First-principles data

ordered Mg$_{0.5}$Cd$_{0.5}$Co (P4/mmm)
functional: GGA-PBEsol
remark: not the ground state
ΔE$_f$: 0.28 eV/atom

RhCu$_5$ (R32)
functional: GGA-PBEsol
atomic volume: 11.8 A^3/atom

Li2TeS4 (I-42m)
functional: rev-vdW-DF2
remark: doubtful: two programs disagree under rev-vdW-DF2
atomic volume: 23.8 A^3/atom

C$_{10}$H$_7$F$_2$N$_3$O (P$\bar{1}$)
functional: r2SCAN+rVV10
remark: doubtful
m$_h$* (harmonic average over directions): 2.166 m_0

face-centered cubic Ag, +1.5% biaxial strain in the (111) plane, other dimensions held
functional: LAK
D(E) averaged from about 0.2 eV below to about 0.2 eV above E$_F$: 0.278 states/eV per atom
mean Fermi speed: 14.43 10⁵ m/s
total energy per atom referenced to zero strain: 6.785 meV atom⁻¹
mean in-plane stress (negative in compression): 2.280 GPa

KBi$_2$NbO$_6$ (C2/m)
functional: MS2
calculated lowest direct bandgap: 3.288 eV

BeCu$_2$GeS$_4$ (Fmm2)
functional: B3PW91
remark: doubtful: it includes the strain energy of another functional's geometry
ΔE relative to the I$\bar{4}$ configuration: 31.83 meV atom⁻¹

MnPd$_6$In (P4/mmm)
functional: SevenNet-0 (machine-learned potential)
remark: without LO-TO splitting
maximum zone-center phonon frequency (no LO-TO splitting): 176 cm^-1

ZrNiSi3 (Cmmm), at 6 GPa
functional: HSE
D(E) averaged from about 0.2 eV below to about 0.2 eV above E$_F$: 0.162 states/eV per atom

MgInSnPb (P4mm)
functional: WC
D(E) averaged from about 0.2 eV below to about 0.2 eV above E$_F$: 0.421 states/eV per atom

SrAuS2 (C2/m)
functional: r²SCAN
electron effective mass m*: 0.25 m_0

ScIrCo2 (P4/mmm), on the lattice of ScIrRh2
functional: GGA-PBEsol
total magnetic moment per atom: 0.74 μ_B/atom

Sr$_2$TaO$_4$ (I4/mmm), +3% uniaxial strain along [100]
functional: r²SCAN
atomic volume: 14.9 A^3/atom

Ta$_5$Cr$_4$Co (P4/mmm)
functional: r²SCAN
D(E) averaged from about 0.2 eV below to about 0.2 eV above E$_F$: 0.738 states/eV per atom

Mn$_2$P$_2$O$_7$ (C2/m), on the lattice of Co2P2O7
functional: GGA-PBEsol
max. atomic spin moment m$_s$: 4.477 Bohr magnetons

Hf2Sn (P63/mmc)
functional: GGA-PBEsol
remark: without LO-TO splitting
maximum zone-center phonon frequency (no LO-TO splitting): 183 cm^-1